Simulation summary

Crystal & Space group & System & Method & Remark & Result \\
\hline
Tl$_2$InN$_3$O$_6$ & C2 & - & DFT (PBEsol) & doubtful: the cell and its end members may not have kept one structure & energy of mixing from TlNO2 and InNO2 in the P3121 structure 0.289 meV/atom \\
Al7P4Sb2As & P1 & - & PET-MAD-S 1.6 (machine-learned potential) & - & bulk modulus 67 GPa \\
RuAl2 & Fddd & - & rev-vdW-DF2 & - & theoretical gap between filled and empty levels 0.090 eV \\
Y$_2$PoTe & P4/mmm & - & optPBE-vdW & - & volume 31 Å³/atom \\
La$_5$PtZn$_4$ & P4/mmm & (110) surface plane, 5.2 Å thick film & r2SCAN+SOC & - & work function 2.7 eV \\
TiMoSe$_4$ & - & isolated sheet & WC & - & density of states within about 0.4 eV of the Fermi level 0.618 states/eV per atom \\
SnPt$_3$SSe$_7$ & P3m1 & neutral O interstitial defect, supercell of 48 atoms & HSE06+D3(BJ) & - & density of states within about 0.4 eV of the Fermi level 0.054 states/eV per atom \\
NiAlNO & P4/nmm & - & GAM & - & density of states within about 0.2 eV of the Fermi level 0.476 states/eV per atom \\
NiAu4Cu3 & Pmmm & neutral Ni vacancy, 32-atom cell & HSE06 hybrid DFT & - & density of states within about 0.4 eV of the Fermi level 0.255 states/eV per atom \\
CdZnS2 & Pmc21 & - & r2SCAN+D3(BJ) & - & theoretical smallest direct gap 2.053 eV \\
Sb$_4$AsTe$_7$ & P$\bar{3}$m1 & substitutional Cl on the Te site (site 4 of 4), 3.57% Cl doping & r2SCAN+D3(BJ) & - & lattice constant a 4.329 Å; lattice constant c 23.21 Å; mean distance from the doped site to its 6 nearest neighbours 3.092 Å; change in volume per atom 0.095 % \\
Rb$_2$SnZn$_2$Te$_4$ & C2/m & - & HSE06 hybrid DFT & - & shortest distance between two atoms 2.599 Å \\